Computed values

| Formula | System | Theory | Remark | Valence band maximum relative to the vacuum above (at 0.25 of the way from Γ to K) [eV] | Share of the valence band maximum on layer 1 from the bottom [%] | Share of the valence band maximum on layer 2 from the bottom [%] | Conduction band minimum relative to the vacuum above (at M) [eV] | Share of the conduction band minimum on layer 1 from the bottom [%] | Share of the conduction band minimum on layer 2 from the bottom [%] |
|---|---|---|---|---|---|---|---|---|---|
| a bilayer of GaSe-type GaInSe2 (Se-Ga-In-Se from the bottom) on SnSe2 in AbC AbbA stacking | sites lettered from the bottom, anions in capitals, strained to a common lattice | HSE06 on r2SCAN+rVV10 geometries | not checked against measurements | -6.469 | 16 | 84 | -5.346 | 97 | 3 |